Computed values

compound & space group & case & method & result \\
\hline
Ba2CmRuO6 & Fm-3m & - & r2SCAN & electron DOS effective mass 0.90 m_e; effective density of states for electrons at T = 300 K 2.2e+19 cm⁻³; energy separation to the next conduction band of the same spin 0.84 eV; spin splitting between the conduction band edges 2.71 eV; hole effective mass m$_{h}$* 0.80 m_e; effective hole mass for density of states calculations 1.6 m_e \\
tetragonal Sc-Nb-Rh compound ScNbRh$_{2}$ & P4/mmm, #123 & - & r2SCAN & Im ε$_{inter}$ at ħω = 3 eV 13; Im ε$_{inter}$ at ħω = 5 eV 14 \\
Sr2Ru2Ga2C & C2/m & 99Ru Mössbauer spectrum & r2SCAN & Ru Mössbauer shift δ (w.r.t. Ru metal) -0.17 mm/s; Ru Mössbauer quadrupole coupling constant e²qQ 0.43 mm/s; electric field gradient V$_{zz}$ at Ru 5.58 ×10²¹ V/m²; quadrupole asymmetry parameter for ruthenium 0.29 \\
monoclinic titanium tungsten indium carbide (Ti$_{4}$W$_{2}$In$_{3}$C$_{3}$) & C2/c, #15 & - & r2SCAN & heat of formation -0.55 eV atom⁻¹ \\
orthorhombic Ag$_{3}$At$_{2}$Cl & Imm2, #44 & - & r2SCAN+rVV10 & electron effective mass m* 0.15 m_e \\
Pd3BiSe & Imma & - & r2SCAN & Im ε$_{inter}$ at ħω = 0.5 eV 71; Im ε$_{inter}$ at ħω = 0.75 eV 55; Im ε$_{inter}$ at ħω = 1 eV 36; Im ε$_{inter}$ at ħω = 1.25 eV 28; Im ε$_{inter}$ at ħω = 1.5 eV 24; Im ε$_{inter}$ at ħω = 2 eV 17 \\
cubic potassium cadmium plutonium oxide (K$_{4}$CdPu$_{3}$O$_{12}$) & Im-3m, #229 & - & HSE06 & computed energy band gap 2.08 eV \\
monoclinic rubidium sodium gold antimonide (Rb$_{3}$NaAu$_{2}$Sb$_{2}$) & Pm, #6 & - & r2SCAN+rVV10 & electron DOS effective mass 0.42 m_e; effective density of states for electrons at T = 300 K 6.9e+18 cm⁻³; energy separation to the next conduction band 0.78 eV; hole effective mass m$_{h}$* 2.2 m_e; effective hole mass for density of states calculations 4.1 m_e; 300 K effective density of valence-band states N$_{V}$ 2.1e+20 cm⁻³ \\
triclinic thallium bismuth gold chloride (Tl$_{2}$BiAuCl$_{6}$) & P1, #1 & - & r2SCAN+rVV10 & Au 5d orbital occupancy per atom 9.6; centre of gravity of the occupied Au 5d states with respect to the top of the valence band -2.41 eV; Cl 3p orbital occupancy per atom 5.4; centre of gravity of the occupied Cl 3p states with respect to the top of the valence band -2.44 eV \\
tetragonal calcium telluride (CaTe$_{2}$) & I4/mcm, #140 & - & r2SCAN+rVV10 shifted to the HSE06 gap & n(0) 3.10; optical dielectric constant 9.61; n(589 nm) 4.15; zero-frequency electronic birefringence Δn(0) 0.859; 589 nm birefringence 1.654; optical absorption edge at 1 μm⁻¹ (direct transitions only) 1.93 eV \\
monoclinic yttrium hafnium nitride (YHf$_{5}$N$_{6}$) & C2/m, #12 & - & r2SCAN & unscreened plasma energy of the conduction electrons 7.39 eV; lowest bare plasma energy over all polarisations 7.09 eV; lowest plasmon excitation energy 3.17 eV; width of the transparency window above the plasmon 0.13 eV; plasmonic figure of merit −ε′/ε″ at 633 nm 9.3; percentage of solar radiation absorbed by an opaque slab 11 % \\
orthorhombic Sc-Co-Ga compound Sc$_{3}$CoGa$_{5}$ & Amm2, #38 & - & r2SCAN & g(E$_{F}$) 0.22 per eV per atom \\
rhombohedral Ba-Mg-Ag-In compound BaMg$_{2}$Ag$_{2}$In$_{2}$ & R-3m, #166 & - & r2SCAN & shortest Mg–Ag distance 2.83 Å; shortest Ag–In distance 2.86 Å; shortest Ba–In distance 3.62 Å \\
monoclinic Li$_{4}$Fe$_{3}$Cr$_{3}$Nb$_{2}$O$_{16}$ & Cm, #8 & - & r2SCAN+U & distance to the convex hull 28 meV atom⁻¹; ρ 4.57 g/cm^3 \\
monoclinic calcium plutonium titanium nitride (Ca$_{2}$PuTiN$_{4}$) & P2/m, #10 & - & r2SCAN & g(E$_{F}$) 0.065 per eV per atom \\
monoclinic strontium titanium vanadium oxide (SrTiVO$_{5}$) & C2/c, #15 & - & r2SCAN+U & volume 13.0 Å3/atom \\